First-principles data

r²SCAN gives body-centered tetragonal In (remark: not checked against measurements) an In s-orbital share of the PDOS at E_F of 30 %, an In p-orbital share of the PDOS at E_F of 68 % and a percentage In d character of the projected density of states at the Fermi level of 2 %.